DFT results

Within PBEsol, Sb2Te2SeS [P-1] is found to have a lattice parameter a of 7.307 Å, a b-axis length of 7.557 Å, a c of 7.787 Å, a mass per unit volume of 5.887 g/cm^3 and an average nearest-neighbor distance ⟨d_NN⟩ of 2.617 Å.